Computed values

## Sr2MgB2S6 (100) (C2/m, monoclinic), thickness t = 14.5 Å
DFT (PBEsol) results
ionization potential: 4.45 eV

## Ta2O5 (tantalum pentoxide) (Pmmn, orthorhombic), (010)-oriented surface, thickness t = 6.5 Å
DFT (r2SCAN) results
mean nearest-neighbour distance: 1.928 Å
geometric slab thickness excluding atomic radii: 4.539 Å
shortest interatomic distance d_min: 1.881 Å

## orthorhombic tridymite (silica) (C222_1, orthorhombic), (110)-oriented surface, thickness t = 4.4 Å
PBE+D3(BJ) results
remark: doubtful: it includes the strain energy of another functional's geometry
γ_surf: 0.63 J m⁻²
observed: SiO2 (amorphous): mean surface energy = 0.26 J/m² (296 K, total surface energy (enthalpy), heat of solution)

## HfTaTe4 (P2/m, monoclinic), 2D sheet, 3-layer slab
r2SCAN+rVV10 results
density of states within about 0.2 eV of the Fermi energy: 0.485 states/eV per atom